Computed values

Experimentally, SiO2 (amorphous) has an ionisation energy of 9.4 eV. PBEsol+D3(BJ) gives a (0001)-oriented alpha-quartz SiO2 surface in P3221 (9.1 Å thick layer) an ionization energy of 8.4 eV.